calcium orthostannate (Pbam)
functional: DD-RSH-CAM
calculated widest gap near the Fermi level: 5.963 eV
calculated gap between filled and empty levels: 5.963 eV
experiment: band gap 5.05 eV

YSiO (R-3m)
functional: HISS
calculated smallest direct gap: 1.750 eV

Co2NiB (I-4), (110) surface, 11.8 Å film
functional: DFT-HSE06
remark: doubtful: it includes the strain energy of another functional's geometry
surface energy: 1.88 J/m²

(100)-oriented intermetallic MgAg2Cu surface (I4/mmm), 8.0 Å thick layer
functional: DFT-r2SCAN
surface energy: 1.11 J/m²

AuAg2In (I4/mmm)
functional: DFT (LDA)
density of states within about 0.2 eV of the Fermi level: 0.305 states/eV per atom
mean Fermi velocity: 11.14 10⁵ m/s

gold tin antimonide AuSnSb (P2_13), (001) facet, 13.3 Å thick layer
functional: DFT (LDA)
remark: doubtful
density of states within about 0.2 eV of the Fermi level: 0.334 states/eV per atom

(010)-oriented intermetallic YNiGa surface (Pnma), 4.2 Å thick layer
functional: rev-vdW-DF2
calculated band gap: 0.00 eV

(11-20)-oriented U2AsN2 surface (P-3m1), 7.6 Å thick layer
functional: TM
density of states within about 0.2 eV of the Fermi level: 1.077 states/eV per atom
spin polarisation near the Fermi level: 85.92 %
largest spin moment on one atom: 1.602 μB

(100)-oriented intermetallic TaNbNi surface (Fddd), 5.0 Å thick layer
functional: DFT-PBEsol
surface energy: 2.69 J/m²

double perovskite MgLa2TiO6
functional: r2SCAN+D3(BJ)
calculated widest gap near the Fermi level: 3.683 eV
calculated gap between filled and empty levels: 3.683 eV

strontium indium chromium oxide Sr3InCrO6 (R-3c)
functional: DFT-HSE06
remark: not the ground state
calculated widest gap near the Fermi level: 3.571 eV
calculated gap between filled and empty levels: 3.571 eV
largest spin moment on one atom: 2.601 μB

(11-20)-oriented Pb3CdS2Se2 surface (R-3m), 10.4 Å thick layer
functional: DFT-PBEsol
surface energy: 0.42 J/m²

TiPdPb (F-43m), neutral Ti-on-Pd antisite, 24-atom cell, from the pure elements
functional: DFT-PBEsol
defect formation energy: 3.07 eV

WMoPt4, (110) film, about 8 Å thick
functional: DFT-PBEsol
work function: 5.10 eV

(100)-oriented intermetallic AgSn surface (I4/m), 15.9 Å thick layer
functional: DFT-HSE06
work function: 4.19 eV

NbTe4 (C2/c), Rh substituting for Nb, 1 in 6
functional: DFT (LDA)
remark: doubtful: it includes the strain energy of another functional's geometry
substitution energy: 2.40 eV